Formula & Space group & Case & Theory & Remark & Result \\
\hline
polar orthorhombic hafnium(IV) oxide & Pca21 & sulfur atom occupying an oxygen lattice site, on the 4a site with 3 Hf + 1 O neighbours at a mean 2.21 Å & r²SCAN with HSE06 band edges & - & zero-phonon energy for electron capture at a centre of charge +2 3.99 eV; reorganisation energy λ for electron capture by a centre of charge +2 2.84 eV; avg. phonon energy (e⁻ capture at q = +2) 47 meV; lower limit on the Huang–Rhys factor for electron capture by a center of charge +2 60.2; configuration-coordinate crossing-point barrier for electron capture by the +2 charge state 0.12 eV; emission FWHM at room temperature for electron capture in charge state +2 1.01 eV \\
clean Si(001)-2x1 & - & reaction SiH3CH3(g) → SiH2CH3* + H* (dissociative adsorption; SiH2CH3 goes to the Ge atom and H to the Si atom) at neighbouring atoms of two dimers in one row (bare Si and bare Ge), 2.36 nm² cell & transition-state theory on r²SCAN+rVV10 & this method missed its lab check on barriers; a state with two lone dangling bonds may have a lower, spin-polarized form & log10(rate/s⁻¹) per free site from the gas at 1 Torr, 400 °C 1.7; log10(rate/s⁻¹) per free site from the gas at 1 Torr, 600 °C 1.8; log10(rate/s⁻¹) per free site from the gas at 1 Torr, 800 °C 1.9; log10(rate/s⁻¹) per free site from the gas at 1 Torr, 1000 °C 2.0; log10(k/s⁻¹) from the adsorbed state at 400 °C 8.3; log10(k/s⁻¹) from the adsorbed state at 600 °C 9.2 \\
non-crystalline HfSiO4 & - & one Ar atom, at one cell's bottleneck, in a ring of 2 Hf, 6 Si and 8 O atoms, centred 1.48 Å from the nearest atom of the undisturbed glass, closest contact Ar to O 2.48 Å & rev-vdW-DF2 on r²SCAN+rVV10 geometries & not checked against measurements; a learned potential made the glass; bonds of the glass change & permeation energy barrier ΔE_perm (top of the easiest pathway through the glass, with the free gas as zero) 1.40 eV; energy barrier for diffusion along the easiest path through the glass (highest point minus lowest-energy site) 1.67 eV \\
Mg-In compound MgIn3 & Pm-3m & averaged over orientations, single crystal with fully diffuse surfaces & PBEsol + a Boltzmann size-effect model & not checked against measurements; its bulk resistivity comes from a calculation that missed its lab check & square-wire resistivity at 295 K and 5 nm linewidth 25.7 micro-ohm cm; square-wire resistivity at 295 K and 10 nm linewidth 16.4 micro-ohm cm; square-wire resistivity at 295 K and 20 nm linewidth 11.7 micro-ohm cm; square-wire resistivity at 295 K and 50 nm linewidth 9.01 micro-ohm cm \\
the reaction CH3N* → CH3* + N* on Al-terminated γ-TiAl(110) & - & - & harmonic transition-state theory on RPBE//rev-vdW-DF2 & - & log10 of the forward rate constant in s⁻¹ at 200 °C 2.3; log10 of the forward rate constant in s⁻¹ at 300 °C 4.2; log10 of the forward rate constant in s⁻¹ at 400 °C 5.5 \\
gas-phase reaction Hf(N(CH3)2)4 → HfH(N(CH3)2)3 + CH3NCH2 & - & - & ωB97M(2)//PBE0-D3(BJ) & not checked against measurements & ΔrH(298 K) 190.0 kJ mol⁻¹ \\
the gas-phase dissociation SnCl4(thf)⁺ (in loosely held pieces) → SnCl4⁺ + THF & - & thf: tetrahydrofuran & ωB97M-V//ωB97X-D3(BJ) & not checked against measurements & dissociation energy D_0 2.39 eV \\
fragmentation of gaseous Ni(O2CH) into Ni⁻ and O2CH upon electron attachment & - & - & r²SCAN-D4//ωB97X-D3(BJ) & not checked against measurements & thermochemical threshold at 0 K 2.84 eV \\